{"compound": "protolytic elimination of HF from Mo(OH)2F4 + H2O to form Mo(OH)3F3 in the gas phase", "method": "ωB97X-D3(BJ)", "Mo–F bond distance (reacting bond, first reactant) [angstrom]": 1.84, "MBO(Mo–F) for the reacting bond in the first reactant": 0.94, "net charge on the Mo atom in reactant 1 by Hirshfeld partitioning [e]": 1.09, "reacting H-O bond distance in reactant 2 [angstrom]": 0.96, "H–O Mayer bond order in the second reactant (reacting bond)": 1.00}
{"compound": "C on Ga's site with added H near the interface of Al2O3 on GaN(0001)", "system": "1.3 Å from the Al2O3/Ga-face GaN(0001) interface (interface 1), on the GaN side", "method": "TASK", "remark": "one site in one model; a metastable level in HSE06; the passivant doesn't stay bonded at the defect; includes a wider rearrangement of the stack; the same calculation in HSE06 missed its lab check", "(-1/-2) charge transition level above the VBM of GaN [eV]": 2.80}
{"compound": "a-InGaZnO4 terminated by OH at an areal density of 6.9 nm⁻²", "system": "band of the bend of OH bonded to Ga and In (the lower in wavenumber of 2 such; one mode per cell) at the reacting site after the step O-ZrCl3* + H2O → O-ZrCl2(OH)* + HCl (earlier: ZrCl4 binds at O-H and loses Cl as HCl), 1.2 nm² surface cell", "method": "r2SCAN+rVV10", "remark": "not checked against measurements; one small patch, and a learned potential made the glass; other bonds also changed, which the equation doesn't show; the product may have lower forms", "IR band intensity per simulation cell (electric field along the surface normal) [km/mol]": 0.6}
{"compound": "a-InGaO (In:Ga = 1:5)", "system": "O atom (bonded to 2 In and 1 Ga; 2.74 Å from the defect) at interstitial H (charge +1; as a hydroxyl; nearest metals Ga at 2.4 Å, Ga at 2.5 Å, Ga at 2.7 Å, Ga at 2.7 Å and In at 3.5 Å)", "method": "DFT-r2SCAN", "remark": "not checked against measurements; a learned potential made the glass; includes a lasting rearrangement of the glass; without the cell's charged background, about 0.2 eV higher per unit of positive charge; with the core hole its sign may differ", "initial-state O 1s binding energy relative to the average for oxygen in the defect-free film [eV]": -0.11, "O 1s binding energy shift in the initial-state approximation, relative to the same atom without the defect [eV]": 0.03}
{"compound": "Mo3Al", "space_group": "Pm-3n", "system": "tungsten dopant on a molybdenum site", "method": "RPBE on r2SCAN geometries", "remark": "not checked against measurements", "heat of solution of tungsten (references: bulk W and bulk Mo) [eV]": 0.22}
{"compound": "SiH3 on the Ni-precovered (7.8 atoms nm⁻²), Ni/Si-terminated NiSi(111) surface", "system": "supercell area of 1.16 nm²", "method": "optB88-vdW//rev-vdW-DF2", "remark": "the same calculation in rev-vdW-DF2 missed its lab check on clean surfaces; an adsorbed state may be short-lived", "formation energy relative to SiH4(g) and H2(g) [eV]": -1.54, "shift in adsorption energy vs. the clean surface (positive if weaker) [eV]": -0.66}
{"compound": "hydroxyl-terminated α-Al2O3(0001) (15.3 μ-OH/nm²)", "system": "band of the O-H stretch of hydrogen-bonded OH bonded to two Al (2 modes per cell) at the reacting site before the step O-H* + HfBr4 → O-HfBr3* + HBr, 1.4 nm² surface cell", "method": "r2SCAN+rVV10", "remark": "not checked against measurements", "IR band intensity per simulation cell (electric field along the surface normal) [km/mol]": 0.5}
{"compound": "a-Si2N2O (1.7 NH2 nm⁻², 3.4 OH nm⁻², 3.4 NH nm⁻²)", "system": "etch step (*NH)2(*O)Si(OH) + HF(g) → (*NH)2SiF(OH) + *OH (HF breaking the Si-O back bond), Si center, neighbors before reaction O (1.62 Å), O (1.66 Å), N (1.70 Å) and N (1.73 Å), scission of the 1.66 Å bond, 1.18 nm² cell", "method": "r2SCAN+rVV10", "remark": "one patch of a glass that a learned potential made; one site of one small amorphous model; the surface is metastable, as it has a lower form", "slab valence band maximum (VBM) including surface states, relative to vacuum, before reaction [eV]": -5.58, "energy of the lowest unoccupied state of the initial slab, referenced to vacuum [eV]": -1.14, "change in outward dipole moment per cell from the initial surface to the transition state [e Å]": -0.08, "Hirshfeld atomic charge q(O) of the reacting atom at the TS [e]": -0.17}
{"compound": "Sn–N bond scission by H3PO4(aq) in the SnF3-NHSn(OH)3 cluster model of an oxidized Sn nitride surface", "system": "explicit solvation by 3 further H2O, 1 mol dm⁻³ etchant, mechanism in which the metal first coordinates the new ligand", "method": "B3LYP-D4/C-PCM", "remark": "this method missed its lab check; the metal has fewer neighbors than in many solids, so may react far more easily than its film; the metal may hold too few waters; ωB97M-V's barriers on metals are below measured ones; forms with a further bridge, which can be much lower, were left out", "Gibbs free energy increase at 25 °C between the two points that define the ωB97M-V barrier [kJ mol⁻¹]": 95.8}
{"compound": "beta-Si3N4", "system": "germanium-germanium pair (Ge_Si–Ge_Si), net magnetization 1 μB (q = -1), 0 μB (q = -2), metastable geometry for q = -2", "method": "DFT-HSE06", "remark": "one charge is never the lowest (negative U)", "mass-weighted atomic displacement between the relaxed -1 and -2 charge states [amu^½ Å]": 2.81, "maximum atomic displacement between charge states -1 and -2 [angstrom]": 0.46}
{"compound": "gaseous BH(NH3)", "system": "name: amminehydridoboron", "method": "binary-encounter-Bethe (BEB) theory on G0W0 levels//ωB97X-D3(BJ)", "remark": "not checked against measurements; a ground state's spin is unsure", "energy of the electron-impact ionisation cross-section maximum [eV]": 58}
{"compound": "c-BN", "system": "boron antisite on the nitrogen site, charge -1, spin 1/2, about C3v symmetry, nucleus: N with 4 B at 1.56 Å, 5.04 Å from the atom with the most spin, mean of 3 alike", "method": "r2SCAN on HSE06 geometries", "quadrupolar coupling constant CQ for nitrogen-14 [MHz]": -0.11, "Voronoi spin population of the atom [electrons]": 0.004}
{"compound": "gas-phase dissociative ionization e⁻ + LaCl2(NHtBu) → LaCl2⁺ + NHtBu + 2 e⁻", "method": "PBE0-D3(BJ)//ωB97X-D3(BJ)", "remark": "not checked against measurements", "thermochemical onset at 0 K [eV]": 9.81}
{"compound": "oxygen vacancy (V_O) in the vicinity of the Si4O5N2/Si(001) interface", "system": "4.7 Å into the amorphous Si4O5N2 from interface 1, total charge 0, reaction: among the atoms of Si-Si + HF, a step that breaks F-H and forms Si-H and Si-F", "method": "HISS", "remark": "one path at one site in one model; the start is hardly a minimum; the reactants have a lower arrangement; not checked against measurements", "relative energy of the initial state (zero: separated neutral site and HF gas molecule) [eV]": 0.42}
{"compound": "reaction [VO2(C2H4O2)(H2O)3]⁺ + C2H4O2 ⇌ [VO2(C2H4O2)2(H2O)2]⁺ + H2O in aqueous solution", "system": "ligand, in any protonation state: acetate", "method": "ωB97M-V/SMD//B3LYP-D4 with 12 explicit outer waters plus a DLPNO-CCSD(T) correction found without them", "remark": "not checked against measurements, and ωB97M-V/SMD's mean absolute error on binding constants is 2.5 log units", "log K value for the reaction at 25 °C": -3.2}
{"compound": "molybdenite (MoS2)", "space_group": "P63/mmc", "system": "carbon-carbon pair (C_S–C_S), 2H polytype, at the measured lattice, charge -1, D3h symmetry, local vibrational mode: the 2nd highest of 5, shared by the defect's C and C, 2-fold degenerate", "method": "DFT-r2SCAN", "harmonic vibrational frequency shift on substituting ¹³C for both ¹²C atoms of the defect [cm⁻¹]": -24.6}
{"compound": "zinc-blende AlAs", "space_group": "F-43m", "system": "Se on As's site, in its lowest form at each charge", "method": "DFT-HSE06", "remark": "not checked against measurements", "isotropic elastic dipole in charge state +1 with the Fermi level at the VBM (positive for lattice expansion) [eV]": 0.4}
{"compound": "amorphous Ga-Zn oxide (Ga:Zn = 1:1)", "system": "Ga atom (bonded to 4 O at 1.82 to 1.90 Å) (the lower in coupling of 2 such), defect-free, quenched sample 7", "method": "r2SCAN with semicore states", "remark": "such values missed their lab check; a learned potential made the glass", "C_Q(⁷¹Ga) [MHz]": 23.9}
{"compound": "amorphous indium gallium zinc oxide with an atomic ratio of In:Ga:Zn = 2:1:3", "system": "O atom (bonded to 1 In, 1 Ga and 1 Zn; 3.79 Å from the defect) (the higher in coupling of 2 such) at interstitial H (charge +1; as a hydroxyl; nearest metals Zn at 2.5 Å, Zn at 2.5 Å, Zn at 2.6 Å, In at 2.7 Å and In at 3.2 Å)", "method": "DFT-r2SCAN", "remark": "such values missed their lab check; a learned potential made the glass; includes a lasting rearrangement of the glass", "¹⁷O QCC (C_Q) [MHz]": 5.05, "EFG tensor asymmetry": 0.52}
{"compound": "adsorbate-free cubic-phase TaN(100) with structural distortion", "system": "C atom (bonded to N and 3 C; one of 2 alike) of intact adsorbed SiH2(NHtBu)2, adsorbed at a surface density of 0.65 × 10¹⁴ per cm²", "method": "RPBE ΔSCF on r2SCAN+rVV10 geometries", "remark": "its lab check passed, but had no case like this; the thin slab distorts; the surface is metastable, as it has a lower form; the slab is probably too thin, so it may be 0.4 eV off; the hole is probably overscreened in this small cell", "binding energy of the C 1s photoemission line (zero at the Fermi level, calibrated using one measured line) [eV]": 287.55}
{"compound": "YAG (Y3Al5O12)", "space_group": "Ia-3d", "system": "iridium dopant on an yttrium site", "method": "DFT-HSE06", "remark": "spin-orbit coupling matters here, and is left out; less sure for a partly filled d or f shell; the host's gap may be too narrow", "(−/2−) charge transition level above the VBM [eV]": 4.12, "(−/2−) charge transition level below the CBM [eV]": 2.17}
{"compound": "single In adatom at an A step (with a square microfacet) of Pd(111)", "method": "transition-state theory on PBEsol", "remark": "the same calculation in r2SCAN+rVV10 missed its lab check on barriers", "rate constant k(25 °C) per path for hops along the step's lower edge [s⁻¹]": 5.1e+06, "rate constant k(100 °C) per path for hops along the step's lower edge [s⁻¹]": 7.3e+07, "rate constant k(250 °C) per path for hops along the step's lower edge [s⁻¹]": 1.5e+09, "rate constant k(400 °C) per path for hops along the step's lower edge [s⁻¹]": 8.1e+09}
{"compound": "reaction RuCl2(CO)3* + H* → RuCl(CO)3* + HCl* on Ru/Si-terminated CsCl-type RuSi(110) precovered with 10.3 H per nm²", "system": "supercell area of 0.97 nm²", "method": "r2SCAN+rVV10//rev-vdW-DF2", "remark": "the same calculation in rev-vdW-DF2 missed its lab check on clean surfaces' barriers; the clean surface was searched harder than the layer", "ETS(covered) − ETS(clean), both relative to the gas phase [eV]": 1.31}
{"compound": "BAs (space group F-43m) doped with O to 2.3×10²¹ cm⁻³ (6.25% substitution of As)", "system": "periodically arranged neutral dopants, cell fixed to the undoped r2SCAN one, site point group mm2, spin-orbit interaction omitted", "method": "LAK on r2SCAN geometries", "remark": "not checked against measurements; the valence band edge is ill-defined", "calculated mean energy of the minority-spin in-gap impurity band above the valence band maximum [eV]": 1.46, "calculated lower edge of the minority-spin impurity band in the gap relative to the VBM [eV]": 1.14, "calculated top of the minority-spin in-gap impurity band relative to the VBM [eV]": 1.69, "occupation of the minority-spin impurity band in the band gap [%]": 0.0, "O character of the minority-spin in-gap impurity band [%]": 5, "degree of localisation of the minority-spin in-gap impurity band on the atoms neighbouring O [%]": 43}